Computed values

Compound; Case; Functional; Remark; Reverse barrier (from the adsorbed products) [eV]
(101) surface of α-cristobalite SiO2 with a single-silanol density of 4.9 nm⁻²; etch step (*NH)SiF3 + HCl(g) → *NH2 + SiClF3(g) (HCl breaking the last Si-N back bond), lateral cell size: 1.63 nm²; r2SCAN+rVV10; "this method missed its lab check on barriers; a higher saddle may lie on the way; the reference surface relaxed to a lower form; the saddle covers only a later part of the step; the saddle covers only part of the step"; 0.08